First-principles data

| Crystal | Symmetry | Case | Functional | Remark | Result |
|---|---|---|---|---|---|
| ZnGa | #63 | interstitial Ar | r²SCAN | for that concentration alone, with the framework broken | E_bind (single Ar interstitial) -2.31 eV |
| Mg₃ZnTe₄ | #215 | interstitial Ar | r2SCAN+rVV10 | - | E_bind (single Ar interstitial) -1.82 eV; volume occupied by a single inserted Ar atom 24.6 Å3; net cell magnetic moment change ΔM for one added Ar atom 0.00 μB |
| HoY₃Fe₄Ge₈O₂₈ | #1 | interstitial Ar | r2SCAN+U | 4f moments left out | E_bind (single Ar interstitial) -2.97 eV; volume occupied by a single inserted Ar atom 18.9 Å3; net cell magnetic moment change ΔM for one added Ar atom 0.00 μB |
| Zn₃Te₂Se | #9 | interstitial Ar | r2SCAN+rVV10 | - | E_bind (single Ar interstitial) -3.04 eV; volume occupied by a single inserted Ar atom 29.3 Å3; net cell magnetic moment change ΔM for one added Ar atom 0.00 μB |
| RbPrB₁₂ | #225 | interstitial Ar | r²SCAN | 4f moments left out | E_bind (single Ar interstitial) -8.07 eV; volume occupied by a single inserted Ar atom 24.1 Å3; net cell magnetic moment change ΔM for one added Ar atom 0.00 μB |